Computed values

compound  case  functional  remark  result
amorphous Si3N4 film surface with NH2 and NH site densities of 4.3 and 4.3 nm⁻², respectively  reaction [C2H3O2]* + MoOF4 → F* + [C2H3O2]MoOF3 at a full inhibitor layer of acetic acid (bound by AcOH + NH2* → C2H3O2* + NH3; 4.3 per nm²), less one molecule per cell,, 1.16 nm² cell, gas at 10 Pa  transition-state theory on HSE06-D3(BJ)//r²SCAN+rVV10  not checked against measurements; from a constrained structure, not a true saddle; its edge-sharing tetrahedra may be unusually reactive; one patch of a glass that a learned potential made; the slab has a lower form; with estimated vibrations  log10 of the site-normalised net rate (s⁻¹) at 250 °C, parallel reactions not considered -7.6; log10 of the site-normalised net rate (s⁻¹) at 400 °C, parallel reactions not considered -5.9; log10 of the site-normalised net rate (s⁻¹) at 550 °C, parallel reactions not considered -4.8
bare Cu2O(111)  ordered monolayer of the carboxylic acid C11H5F17O2 (R-COOH → RCOO* + H*, R = 1H,1H,2H,2H-perfluorodecyl, H* on a surface anion), 1.61 molecules per nm², 1 per cell  optB88-vdW on rev-vdW-DF2 geometries  this kind of calculation missed its lab check; such changes were mostly too negative; a non-stoichiometric surface may be more stable; protons moved, so the layer isn't quite the equation's product; includes a rearrangement of the surface; the reference surface relaxed to a lower form  work function change upon coating (vacuum level shift, no band bending) -0.29 eV
reaction HBr* → Br* + H* on Si-terminated C54-TiSi2(111) precovered with 18.4 Si per nm²  1.36 nm² cell  harmonic transition-state theory on optB88-vdW//rev-vdW-DF2  the same calculation in rev-vdW-DF2 missed its lab check on clean surfaces' barriers; the surface itself rearranges; the layer rearranges into a lower form than its reference; an adsorbed state may be short-lived; the layer is metastable; a lower path, on which other bonds change too, may exist  base-10 logarithm of the forward reaction rate constant in s⁻¹ at 200 °C 6.8; base-10 logarithm of the forward reaction rate constant in s⁻¹ at 300 °C 7.7; base-10 logarithm of the forward reaction rate constant in s⁻¹ at 400 °C 8.3; log10 of the reverse rate coefficient in s⁻¹ per surface site at 300 °C, for unit coverages of the reacting species -12.4
substrate-free ZrO2 film 5 cation layers thick, cut parallel to the (-111) plane of the monoclinic P21/c crystal  with 1 × (3 O replaced by 2 N) on each face per 44 Å² cell  r²SCAN+rVV10  not checked against measurements  surface stress σ_s parallel to the 6.76 Å side of the cell (+ tensile, − compressive) 1.33 N/m; surface stress component perpendicular to the 6.76 Å axis (positive in tension) 4.05 N/m; abs. shear surface stress (along the 6.76 Å cell axis) 0.03 N/m